First-principles data

r2SCAN+rVV10 predicts that one molecule of H$_2$S on a freestanding graphene monolayer missing two fused six-membered rings (10 atoms), with one hydrogen atom on each of the 8 pore-edge atoms (at its physisorption site) has a d(COM–sheet mid-plane) of 2.34 Å, a radial distance of the mass center from the surface normal through the defect center of 0.83 Å, an angle between the line from the molecule's S to the mean of its H and the normal that points away from the sheet of 97 degrees, a net Bader charge on the molecule of 0.02 e, a d$_{min}$(H···H), molecule to sheet of 2.61 Å and a shortest interatomic distance between the molecule's sulfur and the sheet's hydrogen of 3.02 Å.